crystal  space group  case  theory  surface energy [J/m²]
Ta₂O₅ (010)  Cmmm  slab thickness = 13.0 Å  SevenNet-l3i5 (machine-learned potential)  0.66